Simulation summary

PBEsol on HSE06 geometries run on HfO2 in Pca21, interstitial O next to interstitial O, charge -1, spin 1/2, about C1 symmetry, nucleus: Hf with 8 O at 2.03 to 2.29 Å, 4.29 Å from the atom with the most spin (remark: this charge is never the stable one; the electron may be partly the host's own) finished: spin-up minus spin-down electron count in the atom's Voronoi cell = 0.019 electrons
DFT-HSE06 run on diamond cubic Si, B(Si)-Ni(i) pair, charge 0, spin 1/2, about Cs symmetry, nucleus: Ni with 1 B at 2.10 Å and 7 Si at 2.44 to 2.77 Å, part of the defect and with the most spin finished: spin-up minus spin-down electron count in the atom's Voronoi cell = 0.809 electrons, PAW-sphere s spin population of the atom = 0.005 electrons, integrated p spin density inside the atomic PAW sphere = 0.001 electrons, integrated d spin density inside the atomic PAW sphere = 0.809 electrons